[BEEF-vdW] rhombohedral SrNiH6 [R-3m], (11-20) face, 9.3 Å film (remark: doubtful: it includes the strain energy of another functional's geometry): surface energy per unit area = 0.6 J m-2
[HISS] monoclinic Ba3Zn4Ge2 [C2/m], (110) face, 4.1 Å film (remark: doubtful: it includes the strain energy of another functional's geometry): surface energy per unit area = 0.5 J m-2